Calculated properties

amorphous oxide with a metal composition of In:Ga:Zn = 1:2:1, O atom (bonded to 2 In and 2 Ga; 3.89 Å from the defect) at interstitial H (charge +1; as a hydroxyl; nearest metals Zn at 2.3 Å, In at 2.4 Å, Ga at 2.6 Å, In at 2.6 Å and Ga at 2.8 Å) by LAK on r2SCAN geometries (remark: such values missed their lab check; a learned potential made the glass; the sign means little, as η is near 1) -> oxygen-17 quadrupolar coupling C_Q 1.64 MHz
a-In-Ga-O (cation ratio In:Ga = 2:1), O atom (bonded to 2 In and 1 Ga at 1.87 to 2.15 Å), quenched structure 3, no defects by LAK on r2SCAN geometries (remark: such values missed their lab check; a learned potential made the glass) -> oxygen-17 quadrupolar coupling C_Q 4.48 MHz
amorphous oxide with a metal composition of In:Ga:Zn = 2:1:3, O atom (neighbours Zn at 1.94 Å (which has 4 O), Ga at 1.96 Å (5 O), Zn at 2.03 Å (4 O), Zn at 2.06 Å (5 O); 3.04 Å from the defect) at an O vacancy holding one H (charge +1; as H on metal; the missing O was bonded to 1 In and 2 Zn; nearest metals Zn at 1.8 Å, In at 2.0 Å, Zn at 2.6 Å, Zn at 3.4 Å and Zn at 3.4 Å) by LAK on r2SCAN geometries (remark: such values missed their lab check; a learned potential made the glass) -> oxygen-17 quadrupolar coupling C_Q -2.56 MHz, asymmetry parameter η of the electric field gradient tensor 0.64
amorphous In-Zn oxide (In:Zn = 1:1), O atom (bonded to 1 In and 3 Zn; 3.66 Å from the defect) at an O vacancy (charge 0; the missing O was bonded to 1 In and 3 Zn; nearest metals In at 1.9 Å, Zn at 2.0 Å, Zn at 2.3 Å, Zn at 2.4 Å and In at 2.9 Å) by LAK on r2SCAN geometries (remark: such values missed their lab check; a learned potential made the glass; it may ionize in a larger cell) -> oxygen-17 quadrupolar coupling C_Q 1.69 MHz
amorphous oxide with a metal composition of In:Ga:Zn = 1:1:4, O atom (bonded to 2 In and 2 Zn; 3.33 Å from the defect) at an O vacancy holding one H (charge -1; as H on metal; the missing O was bonded to 1 In, 1 Ga and 2 Zn; nearest metals Ga at 1.9 Å, Zn at 2.1 Å, In at 2.4 Å, Zn at 2.6 Å and In at 3.3 Å) by HSE06 on r2SCAN geometries (remark: such values missed their lab check; a learned potential made the glass; it may ionize in a larger cell; metals trap two of the electrons, and in HSE06 such forms are almost never as stable as charge +1) -> oxygen-17 quadrupolar coupling C_Q 2.81 MHz
amorphous In-Ga-Zn oxide (In:Ga:Zn = 3:2:1), O atom (bonded to 3 In and 1 Ga at 1.93 to 2.43 Å), defect-free, quenched sample 7 by r2SCAN with semicore states (remark: such values missed their lab check; a learned potential made the glass) -> oxygen-17 quadrupolar coupling C_Q -2.41 MHz
a-Ga-Zn-O (cation ratio Ga:Zn = 2:1), O atom (bonded to 2 Ga and 1 Zn; 2.65 Å from the defect) at an O vacancy with one H 4.1 Å away (charge -1; as H on metal; the missing O was bonded to 2 Ga and 1 Zn; the metals nearest to the vacant site are Zn at 1.3 Å, Ga at 1.4 Å, Ga at 2.5 Å, Ga at 3.3 Å and Ga at 3.7 Å) by HSE06 on r2SCAN geometries (remark: such values missed their lab check; a learned potential made the glass; metals trap two of the electrons; includes a lasting rearrangement of the glass) -> oxygen-17 quadrupolar coupling C_Q 5.43 MHz
amorphous In-Ga-Zn oxide (In:Ga:Zn = 3:1:2), O atom (bonded to 2 In and 2 Zn; 3.87 Å from the defect) at interstitial H (charge +1; as a hydroxyl; nearest metals In at 2.4 Å, In at 2.4 Å, Ga at 2.4 Å, Zn at 2.6 Å and Zn at 3.2 Å) by r2SCAN (remark: such values missed their lab check; a learned potential made the glass; the sign means little, as η is near 1) -> oxygen-17 quadrupolar coupling C_Q 2.10 MHz, asymmetry parameter η of the electric field gradient tensor 0.90
amorphous InGaZnO4 of low density (5.24 g/cm³), O atom (bonded to 2 Ga and 1 Zn; 3.24 Å from the defect) at an O vacancy (charge +2; the missing O was bonded to 1 In, 1 Ga and 1 Zn; nearest metals Ga at 2.4 Å, In at 2.5 Å, Zn at 2.6 Å, Ga at 2.8 Å and Zn at 3.3 Å) by LAK on r2SCAN geometries (remark: such values missed their lab check; a learned potential made the glass) -> oxygen-17 quadrupolar coupling C_Q 5.13 MHz
a-In-Zn-O (cation ratio In:Zn = 2:1), O atom (bonded to 3 In and 1 Zn; 2.97 Å from the defect) at an O vacancy holding one H (charge -1; as H on metal; the missing O was bonded to 3 In and 1 Zn; nearest metals In at 1.9 Å, In at 2.1 Å, In at 2.6 Å, Zn at 2.7 Å and In at 2.9 Å) by LAK on r2SCAN geometries (remark: such values missed their lab check; a learned potential made the glass; it may ionize in a larger cell; metals trap two of the electrons, and in HSE06 such forms are almost never as stable as charge +1; the sign means little, as η is near 1) -> oxygen-17 quadrupolar coupling C_Q -3.00 MHz
a-In-Zn-O (cation ratio In:Zn = 1:2), O atom (bonded to 1 In and 3 Zn; 3.18 Å from the defect) at interstitial H (charge -1; as H on metal; nearest metals In at 1.9 Å, In at 2.0 Å, Zn at 2.8 Å, In at 2.9 Å and Zn at 3.1 Å) by r2SCAN (remark: such values missed their lab check; a learned potential made the glass; usually not the lowest form at this charge) -> oxygen-17 quadrupolar coupling C_Q 1.86 MHz, asymmetry parameter η of the electric field gradient tensor 0.37
amorphous In-Ga-Zn oxide (In:Ga:Zn = 2:3:1), O atom (bonded to 2 Ga and 1 Zn; 2.74 Å from the defect) at an O vacancy with one H 3.0 Å away (charge -1; as H on metal; the missing O was bonded to 2 Ga and 1 Zn; the metals nearest to the vacant site are Zn at 1.8 Å, In at 2.0 Å, In at 2.5 Å, Ga at 3.3 Å and Ga at 3.5 Å) by HSE06 on r2SCAN geometries (remark: such values missed their lab check; a learned potential made the glass; metals trap two of the electrons, and in HSE06 such forms are almost never as stable as charge +1; includes a lasting rearrangement of the glass) -> oxygen-17 quadrupolar coupling C_Q 4.89 MHz
amorphous In-Ga oxide (In:Ga = 1:2), O atom (neighbours Ga at 1.89 Å (which has 4 O), Ga at 1.91 Å (4 O), Ga at 1.92 Å (4 O); 1.83 Å from the defect) at an O vacancy holding one H (charge +1; as H on metal; the missing O was bonded to 1 In and 3 Ga; nearest metals Ga at 1.9 Å, Ga at 1.9 Å, Ga at 2.2 Å, In at 2.3 Å and Ga at 3.4 Å) by HSE06 on r2SCAN geometries (remark: such values missed their lab check; a learned potential made the glass) -> oxygen-17 quadrupolar coupling C_Q 5.35 MHz, asymmetry parameter η of the electric field gradient tensor 0.44
a-Ga-Zn-O (cation ratio Ga:Zn = 5:1), O atom (bonded to 3 Ga; 3.20 Å from the defect) at an O vacancy (charge 0; the missing O was bonded to 1 Ga and 2 Zn; nearest metals Ga at 1.5 Å, Zn at 1.6 Å, Zn at 2.5 Å, Ga at 3.2 Å and Ga at 3.5 Å) by r2SCAN (remark: such values missed their lab check; a learned potential made the glass) -> oxygen-17 quadrupolar coupling C_Q 6.45 MHz, asymmetry parameter η of the electric field gradient tensor 0.03
amorphous oxide with a metal composition of In:Ga:Zn = 5:1:6, O atom (bonded to 3 In and 1 Zn at 2.03 to 2.34 Å), quenched structure 5, no defects by LAK on r2SCAN geometries (remark: such values missed their lab check; a learned potential made the glass) -> oxygen-17 quadrupolar coupling C_Q -3.06 MHz
a-Ga-Zn-O (cation ratio Ga:Zn = 1:2), O atom (bonded to 1 Ga and 3 Zn; 2.74 Å from the defect) at an O vacancy holding one H (charge -1; as H on metal; the missing O was bonded to 1 Ga and 3 Zn; nearest metals Ga at 1.8 Å, Zn at 2.1 Å, Zn at 2.2 Å, Zn at 2.8 Å and Zn at 3.2 Å) by HSE06 on r2SCAN geometries (remark: such values missed their lab check; a learned potential made the glass; metals trap two of the electrons, and in HSE06 such forms are almost never as stable as charge +1) -> oxygen-17 quadrupolar coupling C_Q 2.92 MHz
amorphous oxide with a metal composition of In:Ga:Zn = 3:1:1, O atom (bonded to 2 In and 1 Zn at 2.01 to 2.08 Å), quenched structure 5, no defects by LAK on r2SCAN geometries (remark: such values missed their lab check; a learned potential made the glass) -> oxygen-17 quadrupolar coupling C_Q 5.68 MHz
amorphous oxide with a metal composition of In:Ga:Zn = 1:3:2, O atom (bonded to 3 Ga; 2.77 Å from the defect) at interstitial H (charge -1; as H on metal; nearest metals Ga at 1.8 Å, In at 1.9 Å, Ga at 3.1 Å, Ga at 3.3 Å and Ga at 3.3 Å) by LAK on r2SCAN geometries (remark: such values missed their lab check; a learned potential made the glass; usually not the lowest form at this charge; includes a lasting rearrangement of the glass) -> oxygen-17 quadrupolar coupling C_Q 5.98 MHz
amorphous In-Ga-Zn oxide (In:Ga:Zn = 5:1:3), O atom (bonded to 2 In, 1 Ga and 1 Zn; 2.54 Å from the defect) at an O vacancy (charge +2; the missing O was bonded to 2 In and 2 Zn; nearest metals In at 2.3 Å, In at 2.5 Å, Zn at 2.5 Å, Zn at 2.7 Å and Zn at 2.8 Å) by HSE06 on r2SCAN geometries (remark: such values missed their lab check; a learned potential made the glass; includes a lasting rearrangement of the glass) -> oxygen-17 quadrupolar coupling C_Q 1.17 MHz
a-In-Ga-O (cation ratio In:Ga = 1:1), O atom (bonded to 1 In and 2 Ga; 3.84 Å from the defect) (the higher in coupling of 2 such) at an O vacancy with one H 2.4 Å away (charge -1; as H on metal; the missing O was bonded to 1 In and 2 Ga; the metals nearest to the vacant site are Ga at 1.3 Å, In at 1.9 Å, Ga at 2.2 Å, Ga at 3.6 Å and In at 3.6 Å) by LAK on r2SCAN geometries (remark: such values missed their lab check; a learned potential made the glass; metals trap two of the electrons, and in HSE06 such forms are almost never as stable as charge +1) -> oxygen-17 quadrupolar coupling C_Q 5.07 MHz
In2O3 (amorphous), O atom (bonded to 3 In at 2.04 to 2.09 Å), quenched structure 5, no defects by r2SCAN with semicore states (remark: such values missed their lab check; a learned potential made the glass) -> oxygen-17 quadrupolar coupling C_Q 4.91 MHz
amorphous Ga-Zn oxide (Ga:Zn = 1:5), O atom (bonded to 1 Ga and 3 Zn at 1.87 to 2.12 Å), defect-free, quenched sample 5 by r2SCAN with semicore states (remark: such values missed their lab check; a learned potential made the glass) -> oxygen-17 quadrupolar coupling C_Q -3.03 MHz
a-In-Ga-O (cation ratio In:Ga = 3:1), O atom (bonded to 4 In; 3.98 Å from the defect) (the lower in coupling of 2 such) at interstitial H (charge +1; as a hydroxyl; nearest metals In at 2.6 Å, In at 2.6 Å, In at 2.6 Å, In at 2.8 Å and In at 3.2 Å) by r2SCAN (remark: such values missed their lab check; a learned potential made the glass; includes a lasting rearrangement of the glass) -> oxygen-17 quadrupolar coupling C_Q -2.35 MHz, asymmetry parameter η of the electric field gradient tensor 0.20
amorphous oxide with a metal composition of In:Ga:Zn = 2:1:1, O atom (bonded to 1 In, 1 Ga and 1 Zn at 1.91 to 2.16 Å), quenched structure 8, no defects by r2SCAN with semicore states (remark: such values missed their lab check; a learned potential made the glass) -> oxygen-17 quadrupolar coupling C_Q 5.00 MHz